Computed values

Crystal; Space group; Case; Method; Surface energy [J/m2]
LaPd2O4; I41/a; (101) surface; DFT (r2SCAN); 1.35